Calculated properties

Calculations on Li2Pd3H3 (I4/mmm) with linear response in r²SCAN yield a λ_ep of 0.50. Calculations on TiPtZn2 (F-43m) with linear response in r²SCAN yield a λ_ep of 0.44. Calculations on RuRhAs2 (Pmn2_1) with linear response in r²SCAN yield a λ_ep of 0.50. Calculations on NaInPb6 (Fm-3m) with linear response in PBEsol yield a λ_ep of 0.88. Calculations on Nb2GeB2 (P-6m2) with linear response in r²SCAN yield a λ_ep of 0.40. With linear response in PBEsol, we obtain for NaPdAg6 (Fm-3m) a λ_ep of 0.11. With linear response in PBEsol, we obtain for ZrTcGa (Imma) a λ_ep of 0.46. Calculations on Ti3Ta2Mo2Zn (P4/mmm) with linear response in PBEsol yield a λ_ep of 0.98. With linear response in PBEsol, we obtain for Sc3BN (I4mm) a λ_ep of 0.69. Calculations on CaLaSb (I4/mmm) with linear response in PBEsol yield a λ_ep of 0.24. With linear response in PBEsol, we obtain for LuZrGe (I4/mmm) a λ_ep of 0.63. Calculations on CsCl-type LaTl (Pm-3m) with linear response in PBEsol yield a λ_ep of 0.52. With linear response in PBEsol, we obtain for BaCuSi (P-6m2) a λ_ep of 0.54. Calculations on Ag3O (P-31m) with linear response in PBEsol yield a λ_ep of 0.17. With linear response in PBEsol, we obtain for MgNiPdSn (F-43m) a λ_ep of 0.43. With linear response in PBEsol, we obtain for HfCuSiAs (P4/nmm) a λ_ep of 0.18. Calculations on YIrP (P6_3/mmc) with linear response in PBEsol yield a λ_ep of 0.91. With linear response in PBEsol, we obtain for TcSn2 (I4/m) a λ_ep of 0.35. With linear response in PBEsol, we obtain for B2 ScMg (Pm-3m) a λ_ep of 0.33. Calculations on CsC8 (P6/mmm) with linear response in r²SCAN yield a λ_ep of 0.37. With linear response in PBEsol, we obtain for TiOF (P4/mmm) a λ_ep of 0.49. Calculations on ThIrSi (P63/mmc) with linear response in PBEsol yield a λ_ep of 1.38. With linear response in r²SCAN, we obtain for Hf2Mo3Zn (R-3m) a λ_ep of 0.89. With linear response in PBEsol, we obtain for KHg2Tl2 (I4/mmm) a λ_ep of 1.81. Calculations on NbGa3 (I4/mmm) with linear response in r²SCAN yield a λ_ep of 0.10. With linear response in r²SCAN, we obtain for Ti5ON4 (R-3m) a λ_ep of 1.34. Calculations on TiNb2 (P-3m1) with linear response in r²SCAN yield a λ_ep of 1.45. Calculations on MgGa2 (P-62m) with linear response in PBEsol yield a λ_ep of 0.55. With linear response in r²SCAN, we obtain for Li2MgPb3 (P-3m1) a λ_ep of 0.90. Calculations on LiRh6P4 (P-6m2) with linear response in PBEsol yield a λ_ep of 0.45. Calculations on LaBN (Cmcm) with linear response in PBEsol yield a λ_ep of 0.61. With linear response in PBEsol, we obtain for Zr3TcOs2 (P-3m1) a λ_ep of 0.14.